| Formula | Symmetry | Method | Result |
|---|---|---|---|
| trigonal Rb3Cd2SnF9 | P-3m1, no. 164 | r2SCAN shifted to the HSE06 gap | onset of direct absorption at 1 per μm 4.26 eV; theoretical onset above band gap 0.92 eV; onset of direct absorption at 10 per μm 4.30 eV; direct absorption at 589 nm 0.00 per μm; efficiency of an ideal solar cell 0.5 μm thick by direct absorption 0.0 % |
| rhombohedral C12H36AlCl3O6S6 | R-3, no. 148 | r2SCAN + spin-orbit coupling | valence spin splitting 0.00 meV; valence spin splitting coefficient α 0.00 eV Å; conduction spin splitting 0.00 meV; conduction spin splitting coefficient α 0.00 eV Å |